First-principles data

At the r²SCAN+rVV10 with HSE06 band edges level, CuAlSe₂(101) [I4̄2d] covered by Mg₃P₂(110) [Ia3̄] shows a valence-band edge of Mg₃P₂ above that of CuAlSe₂ of -0.20 eV and a conduction-band edge of Mg₃P₂ above that of CuAlSe₂ of -0.28 eV. At the r²SCAN+rVV10 level, TaN(100) [Fm3̄m] grown on Zn₂V₂O₇(021) [C2/m] shows a shortest film–substrate distance of 1.92 Å and an interface dipole of -2.50 eV. At the r²SCAN+rVV10 level, SrCO₃(100) [Pnma] grown on SrCaSi(001) [Pnma] shows a work of separation W_sep of 1.14 J/m2, a shortest film–substrate distance of 2.40 Å and an interface dipole of 0.07 eV. At the r²SCAN+rVV10 level, P6/mmm LaZn5(10-10) on P-6m2 WN(10-10) shows a work of separation W_sep of 2.25 J/m2, a shortest film–substrate distance of 2.10 Å and a Φ(LaZn₅) − Φ(WN) of -1.91 eV. According to r²SCAN+rVV10, Fm-3m PbF2(110) on I-43m Li3NbO4(110) has a work of separation W_sep of 0.77 J/m2, a shortest film–substrate distance of 1.90 Å and an interface dipole of -0.46 eV. At the r²SCAN+rVV10 level, Cmcm DyCl3(001) on C2/m BiSe2(10-1) shows a work of separation W_sep of 0.22 J/m2, a shortest film–substrate distance of 3.21 Å and an interface dipole of 0.22 eV. At the r²SCAN+rVV10 level, P42/mnm V8N(100) on P213 CoSi(100) shows a work of separation W_sep of 5.03 J/m2, a shortest film–substrate distance of 2.25 Å and a Φ(V₈N) − Φ(CoSi) of 0.27 eV. At the HSE06 hybrid DFT level, Ga substituting for Si at the TiSi(010)/Si(110) interface (1.59·10¹⁴ at./cm²) (remark: the contact is strongly strained; the reference site may not be converged; an idealized interface; the same calculation in r2SCAN failed its lab check) shows an E_seg (from bulk Si) of -1.46 eV, an energy to transfer the dopant from the TiSi interior to the interface of -1.19 eV and an E(impurity in TiSi) − E(impurity in Si) of -0.26 eV. According to r2SCAN meta-GGA, the a-ZrO₂–Rh₃Zn interface (remark: a learned potential made the glass) has a work function of the separated electrode of 4.522 eV and a rigid work of separation of 1.541 J/m2. At the r2SCAN meta-GGA level, HfN on a β-Ga₂O₃(010) substrate shows an interfacial energy per unit area (γ_int) of 0.20 J/m2. According to r²SCAN+rVV10, the Pt(111)–fluorite-structured CdF₂(111) interface has a film–substrate separation of 2.31 Å. At the r²SCAN+rVV10 with HSE06 band edges level, I4/mmm SrO2(001) on R-3m MgCN2(01-12) shows a valence-band edge of SrO₂ above that of MgCN₂ of 0.04 eV and a conduction-band edge of SrO₂ above that of MgCN₂ of -0.29 eV. According to r²SCAN+rVV10, WSi₂(001) [I4/mmm] grown on WB(001) [I4₁/amd] has a work of separation W_sep of 4.25 J/m2, a shortest film–substrate distance of 1.93 Å and a Φ(WSi₂) − Φ(WB) of 0.00 eV. According to a dielectric-dependent hybrid + SOC, the Ca₀.₅Ba₀.₅SnO₃–SrHfO₃ heterointerface (substrate: PrScO₃(001)) has a valence-band edge of Ca0.5Ba0.5SnO3 above that of SrHfO3 of -0.261 eV, a calculated band gap Eg of Ca0.5Ba0.5SnO3 of 4.037 eV and a calculated band gap Eg of SrHfO₃ of 6.371 eV. According to r²SCAN with HSE06 band edges, TaAl₃ on an AlN(0001̄) substrate (remark: this method failed its lab check) has a φBn of 1.65 eV and a φBp of 3.96 eV. At the r2SCAN meta-GGA level, the a-HfO₂–crystalline Al₃W interface (remark: a learned potential made the glass; this method failed its lab check) shows an effective work function (EWF) of 3.786 eV. According to r²SCAN+rVV10 with HSE06 band edges, monolayer α-In2Se3 (octahedral In down) on As(0001) (remark: this method failed a lab check: a barrier's change between two contacts, against spectra) has a φBn of -0.235 eV and a φBp of 1.773 eV. At the r²SCAN+rVV10 level, Pm-3m PdCu3(110) on F-43m BN(110) shows a shortest film–substrate distance of 2.08 Å and an interface dipole of -0.67 eV. According to r2SCAN meta-GGA, Ni₂In₃ on an AlP(110) substrate has an interfacial energy per unit area (γ_int) of 1.20 J/m2. According to r2SCAN meta-GGA, PtPb₄ on an InGaP₂(001) substrate has an interfacial energy per unit area (γ_int) of 0.59 J/m2. According to r²SCAN with HSE06 band edges, Pd₂Si on an AlSb(001) substrate (remark: this method failed a lab check: a barrier's change between two contacts on one III–V crystal; this method failed a lab check: a barrier's change between two nitrides or other such compounds on Si or Ge) has a φBn of 0.91 eV and a φBp of 0.66 eV. According to r²SCAN+rVV10, Ag₂SO₄(011) [Fddd] grown on Gd₃BiO₃(100) [C2/m] has a work of separation W_sep of 1.66 J/m2, a shortest film–substrate distance of 2.29 Å and an interface dipole of 1.56 eV. According to r²SCAN+rVV10, P4/mmm MnPt(001) on I41/amd BaCu2O2(001) (remark: this method failed a lab check: work of separation) has a work of separation W_sep of 1.52 J/m2. At the HSE06 + SOC level, the Cd₀.₁₈₇₅Mg₀.₈₁₂₅S₀.₈₁₂₅Se₀.₁₈₇₅–Al₀.₆₈₇₅Ga₀.₃₁₂₅As₀.₈₇₅P₀.₁₂₅ heterointerface (substrate: Ge(110)) shows a valence-band edge of Cd₀.₁₈₇₅Mg₀.₈₁₂₅S₀.₈₁₂₅Se₀.₁₈₇₅ above that of Al₀.₆₈₇₅Ga₀.₃₁₂₅As₀.₈₇₅P₀.₁₂₅ of -1.801 eV, a calculated band gap Eg of Cd₀.₁₈₇₅Mg₀.₈₁₂₅S₀.₈₁₂₅Se₀.₁₈₇₅ of 3.633 eV and a calculated band gap Eg of Al₀.₆₈₇₅Ga₀.₃₁₂₅As₀.₈₇₅P₀.₁₂₅ of 1.974 eV. According to r²SCAN with HSE06 band edges, TiSi on an In₂AsP(110) substrate (remark: this method failed a lab check: a barrier's change between two contacts on one III–V crystal; this method failed a lab check: a barrier's change between two nitrides or other such compounds on Si or Ge) has a φBn of -0.07 eV and a φBp of 0.82 eV. At the r2SCAN meta-GGA level, V₂Ga₅ on an AlGaN₂(101̄0) substrate shows an interfacial energy per unit area (γ_int) of 1.90 J/m2. At the r²SCAN+rVV10 with HSE06 band edges level, CuInS₂(110) [I4̄2d] covered by AgCuS(110) [Cmcm] shows a valence-band edge of AgCuS above that of CuInS₂ of 0.35 eV and a conduction-band edge of AgCuS above that of CuInS₂ of 0.29 eV. At the r²SCAN+rVV10 with HSE06 band edges level, the RuAl(110)–HfO₂(1̄11) (baddeleyite type) interface shows a φBn of 2.02 eV. At the HSE06 hybrid DFT level, P in place of Si at the interface of TiN(001) on Si(001) (1.35×10¹⁴ per cm²) (remark: the reference site may not be converged; an idealized interface; the same calculation in r2SCAN failed its lab check) shows an E_seg (from bulk Si) of -1.54 eV. According to r²SCAN+rVV10, MoSi₂(001) [I4/mmm] grown on W₅Si₃(100) [I4/mcm] has a work of separation W_sep of 2.79 J/m2, a shortest film–substrate distance of 2.31 Å and a Φ(MoSi₂) − Φ(W₅Si₃) of 0.20 eV. According to r2SCAN meta-GGA, Ta2Si on Si(111), with segregated Ti has an interfacial energy per unit area (γ_int) of 0.98 J/m2. According to r²SCAN+rVV10 with HSE06 band edges, P6/mmm NbAu2(10-10) on Cmcm MgTi2O5(001) (remark: this method failed a lab check: a barrier's change between two metals on one substrate) has a φBn of 0.56 eV and a φBp of 3.89 eV.